First-principles data

Formula; Case; Method; Upward displacement of the departing fragment at t = 167.8 fs [Å]; Upward displacement of the departing fragment at t = 215.8 fs [Å]; Upward displacement of the departing fragment at t = 253.3 fs [Å]; Upward displacement of the departing fragment at t = 292.3 fs [Å]
hydroxylated monoclinic HfO2(-111), with 2.3 terminal OH and 2.3 bridging OH per nm², then modified (OH replaced by Cl: 3.1 per nm²); recoil ejection of Hf from the surface, kick along the outward normal to the Hf atom, which has 5 Hf-O and 2 Hf-Cl bonds to the surface and lies 1.83 Å below the highest atom, 1.31 nm² cell at 0 K, one trajectory after a recoil of 20.13 eV, the departing fragment being the kicked atoms with any ligands that hung on them, less any that have broken away; r²SCAN molecular dynamics; 3.50; 4.01; 4.52; 5.00